Calculated properties

| formula | symmetry | system | functional | calculated band gap Eg [eV] |
|---|---|---|---|---|
| YPdAs | Pnma, no. 62 | (100) surface, 10.4 Å thin film | rev-vdW-DF2 | 0.0 |